Computed values

When Ca$_2$YAgSe$_4$ in P2/m, No. 10 is calculated with HSE06, the calculated min. direct gap is 2.10 eV and the calculated electronic band gap E$_g$ with SOC included is 1.59 eV.

We ran r²SCAN on Sr$_2$Pt$_2$In in Immm, No. 71 and found that its incompressibility is 71 GPa.

We ran r²SCAN on MgPd4Sb2 in P4/mmm and found that its wavelength of the reflectance dip is 510 nm and its reflectivity at the dip is 23 %.

When V$_6$O$_5$F$_{19}$ in P1, No. 1 is calculated with HSE06, the calculated min. direct gap is 3.53 eV.

When MoCoGa in F-43m is calculated with r²SCAN, the calculated min. direct gap is 0.14 eV.

We ran r²SCAN on Zr3Bi in P21/m and found that its average partial charge on zirconium by Bader partitioning is 0.46 e and its average partial charge on bismuth by Bader partitioning is -1.39 e.

When Tl4CaMn3F12 in Im-3m is calculated with r2SCAN+U, the F 2p orbital occupancy per atom is 5.7 and the fluorine 2p band centre (filled states only, valence band top at zero) is -4.13 eV.

When BaPdAgAu in R3m, No. 160 is calculated with r²SCAN, the optical absorption per unit volume of a small spherical particle in water between 400 and 700 nm is 24 μm²/μm³ and the optical absorption per unit volume of a small spherical particle in water between 700 and 1350 nm is 8.1 μm²/μm³.

We ran r2SCAN shifted to the HSE06 gap on K$_4$PaNb$_3$O$_{12}$ in Im-3m, No. 229 and found that its direct absorption edge (α = 10 μm⁻¹) is 4.30 eV, its linear absorption coefficient (direct transitions, 589 nm) is 0.00 per μm and its maximum theoretical PV efficiency for a 0.5-micrometer-thick absorber (direct absorption only) is 0.5 %.

When La$_6$SiBi$_2$Te$_3$ in C2/m, No. 12 is calculated with r2SCAN+rVV10, the centroid of the occupied Te 5p PDOS (E$_F$ = 0) is -3.69 eV.

We ran r²SCAN on TiMn4Ga in C2/m and found that its elastic stiffness constant C$_{11}$ is 180 GPa, its elastic stiffness constant C$_{12}$ is 60.8 GPa, its elastic stiffness constant C$_{13}$ is 27.5 GPa, its elastic stiffness constant C$_{22}$ is 113 GPa, its elastic stiffness constant C$_{23}$ is 67.8 GPa and its elastic stiffness constant C$_{33}$ is 190 GPa.

We ran r²SCAN on La2Pd3Ga5 in Ibam and found that its principal component of the electric field gradient at the lanthanum site is 1.48 ×10²¹ V/m², its quadrupole asymmetry parameter for lanthanum is 0.82, its La quadrupolar coupling constant C$_Q$ (absolute value) is 7.37 MHz and its highest La NQR frequency is 1.47 MHz.

When Sc2RhB6 in Pbam is calculated with r²SCAN, the average partial charge on scandium by Bader partitioning is 1.65 e, the average partial charge on rhodium by Bader partitioning is -0.19 e and the average partial charge on boron by Bader partitioning is -0.52 e.

We ran r²SCAN on AcNbON2 in P4mm and found that its closest Nb–O contact distance is 1.92 Å, its closest Nb–N contact distance is 2.07 Å and its closest Ac–N contact distance is 2.66 Å.

When Bi2CoTiO6 in R3 is calculated with r2SCAN+U, the shear elastic modulus is 36.0 GPa, the Young's modulus (Y) is 96.9 GPa, the ν is 0.34, the density is 8.11 g/cm³, the bulk modulus B is 96.6 GPa and the A^U is 3.1.

We ran r²SCAN on Mg$_2$PdIn$_2$ in I4$_1$/amd, No. 141 and found that its reflectance at 450 nm is 73 %, its reflectance at 550 nm is 75 %, its reflectance at 633 nm is 77 % and its reflectance at 650 nm is 76 %.

We ran r²SCAN on Y$_2$Mg$_3$Ag in Pmm2, No. 25 and found that its closest Mg–Ag contact distance is 2.86 Å, its NN Mg–Mg separation is 2.91 Å, its closest Y–Ag contact distance is 3.23 Å and its closest Y–Mg contact distance is 3.24 Å.

We ran r2SCAN+rVV10 on C$_8$H$_{20}$Br$_2$N$_2$ in P2$_1$/c, No. 14 and found that its ∂E$_g$/∂p is 193 meV/GPa, its calculated band gap volume deformation potential is -3.42 eV, its calculated hydrostatic deformation potential of the lowest direct gap (dE/d ln V) is -3.67 eV and its bulk modulus B is 17.7 GPa.

We ran r²SCAN on Mg$_4$ZrZn$_5$ in P4/mmm, No. 123 and found that its CIELAB lightness is 88, its a* is 1, its b* (CIELAB color) is 2 and its CIE 1976 a,b chroma is 2.

When the 193Ir Mössbauer spectrum of Zr3Ti2Ir3 in P63/mcm is calculated with r²SCAN, the isomeric shift of iridium referred to Ir metal is 2.14 mm/s.

We ran r²SCAN on Mn2RhGe in F-43m and found that its average Bader volume per Mn atom is 11.4 Å³, its average Bader volume per Rh atom is 17.6 Å³ and its average Bader volume per Ge atom is 15.5 Å³.

We ran r²SCAN on La$_4$ZnAl in C2/m, No. 12 and found that its product of resistivity and electron mean free path along the least favourable axis is 25.9 ×10⁻¹⁶ Ω m² and its transport spin polarization is 13 %.

We ran r2SCAN+rVV10 on Ca$_3$PBr$_3$ in P2$_1$/m, No. 11 and found that its closest Ca–P contact distance is 2.79 Å and its closest Ca–Br contact distance is 2.88 Å.

When Ba$_2$ScZrO$_6$ in Fm-3m, No. 225 is calculated with HSE06, the calculated spin-resolved band gap (one channel) is 5.76 eV.

We ran r²SCAN on Mg6CuAg in I4/mmm and found that its closest Mg–Ag contact distance is 2.78 Å, its closest Mg–Cu contact distance is 2.78 Å and its NN Mg–Mg separation is 3.07 Å.

When Sc$_2$AuSi in Amm2, No. 38 is calculated with r²SCAN, the Sc 3d orbital occupancy per atom is 1.8, the centroid of the occupied Sc 3d PDOS (E$_F$ = 0) is -2.13 eV, the Au 5d orbital occupancy per atom is 9.5, the centroid of the occupied Au 5d PDOS (E$_F$ = 0) is -5.59 eV, the Si 3p orbital occupancy per atom is 3.5 and the centroid of the occupied Si 3p PDOS (E$_F$ = 0) is -2.61 eV.

We ran r²SCAN on CaAg$_3$ in P6$_3$/mmc, No. 194 and found that its cell volume per atom is 20.8 Å3/atom.

We ran HSE06 on Cu2MnCr3O8 in R-3m and found that its calculated spin-resolved band gap (one channel) is 3.66 eV.

We ran r²SCAN on Sr2ZnGa in Fm-3m and found that its average partial charge on strontium by Bader partitioning is 1.26 e, its average partial charge on zinc by Bader partitioning is -1.01 e and its average partial charge on gallium by Bader partitioning is -1.51 e.

We ran HSE06 on LiBeP in P4/nmm, No. 129 and found that its calculated E$_g$ is 1.76 eV.

When La$_2$Rh$_3$Sb$_2$ in I2$_1$3, No. 199 is calculated with r²SCAN, the principal component of the electric field gradient at the lanthanum site is -5.73 ×10²¹ V/m², the quadrupole asymmetry parameter for lanthanum is 0.00, the La quadrupolar coupling constant C$_Q$ (absolute value) is 28.5 MHz, the highest La NQR frequency is 6.11 MHz, the principal component of the electric field gradient at the rhodium site is -10.8 ×10²¹ V/m² and the quadrupole asymmetry parameter for rhodium is 0.03.

We ran r²SCAN on Ba$_3$Ag$_{11}$ in Immm, No. 71 and found that its NN Ag–Ag separation is 2.81 Å and its closest Ba–Ag contact distance is 3.31 Å.